{"formula": "K2NaSbS2Se2", "sg": "#42", "xc": "WC", "remark": "doubtful: it includes the strain energy of another functional's geometry", "E_form [eV atom⁻¹]": -0.83}
{"formula": "Li3POSe3", "sg": "#8", "xc": "DFT-PBEsol", "E_form [eV atom⁻¹]": -1.14}
{"formula": "SrCr2Sb2", "sg": "#164", "xc": "PET-OMat-S (machine-learned potential)", "E_form [eV atom⁻¹]": -0.10}
{"formula": "Li4ZrS4", "sg": "#121", "xc": "PBEsol+SOC", "E_form [eV atom⁻¹]": -1.34}
{"formula": "TiGe2", "sg": "I4/mmm", "xc": "SOGGA11", "E_form [eV atom⁻¹]": -0.38}
{"formula": "ZnScS2", "sg": "#166", "xc": "DFT-HSE06", "E_form [eV atom⁻¹]": -1.27}
{"formula": "GaAl2N2As", "sg": "#8", "xc": "DFT-PBEsol", "E_form [eV atom⁻¹]": -0.68}
{"formula": "InGaTe2", "sg": "#160", "xc": "DFT (LDA)", "E_form [eV atom⁻¹]": -0.31}
{"formula": "Ag2In2S3Se", "sg": "#5", "xc": "MS0", "remark": "doubtful: it includes the strain energy of another functional's geometry", "E_form [eV atom⁻¹]": -0.44}
{"formula": "Hf3TiCN3", "sg": "#71", "xc": "r2SCAN+SOC", "E_form [eV atom⁻¹]": -1.73}
{"formula": "BaMg2AgZn", "sg": "I4mm", "xc": "DFT-PBEsol", "E_form [eV atom⁻¹]": -0.18}
{"formula": "TiMo3S5Te3", "sg": "#156", "xc": "r2SCAN+D3(BJ)", "E_form [eV atom⁻¹]": -0.82}